First-principles data

* Mg2S3Sn in Immm, orthorhombic: PBE+D3(BJ) mh* (harmonic average over directions) 0.231 m_e
* InMn2NaTe4 in I-42m, tetragonal, +1.5% uniaxial strain along [110]: GGA-PBE (remark: doubtful) mh* (harmonic average over directions) 1.382 m_e
* Al3InO8Zn2 in Cm, monoclinic, +2% uniaxial strain along [100], other dimensions held: PBEsol+D3(BJ) (remark: doubtful) mh* (harmonic average over directions) 2.142 m_e
* CuAlTe2 (copper aluminum ditelluride), isolated sheet, +6% uniaxial strain in its plane, at right angles to a shortest lattice vector, other dimensions held: GGA-PBEsol mh* (harmonic average over directions) 0.374 m_e, ΔE vs. the undeformed cell 23.92 meV per atom, uniaxial stress (tension positive) 2.968 N/m
* CSi7 in I-42m, tetragonal: GGA-PBEsol (remark: doubtful: the gap is so narrow that the bands may be inverted) mh* (harmonic average over directions) 0.283 m_e
* SiGeO4 in P21: GGA-PBE (remark: doubtful) mh* (harmonic average over directions) 3.436 m_e
* CsSb2Se4 in P-1, triclinic, +2% biaxial strain in the (001) plane: GGA-PBEsol mh* (harmonic average over directions) 0.623 m_e, ΔE vs. the undeformed cell 2.591 meV per atom, ⟨σ∥⟩ (tension positive) 0.708 GPa
* Ge2O5Sc2 in P-3m1, trigonal: GGA-PBEsol (remark: doubtful) mh* (harmonic average over directions) 1.725 m_e
* AgAuO8Re2 in I-4, tetragonal: GGA-PBEsol (remark: doubtful) mh* (harmonic average over directions) 2.287 m_e
* α-lithium metaborate: PW91 mh* (harmonic average over directions) 2.241 m_e
* Al2O6SrZr in R32, rhombohedral: GGA-PBEsol (remark: doubtful) mh* (harmonic average over directions) 1.918 m_e
* ZnSiO3 (zinc metasilicate) in R32, rhombohedral: PBE+D3(BJ) (remark: doubtful) mh* (harmonic average over directions) 1.337 m_e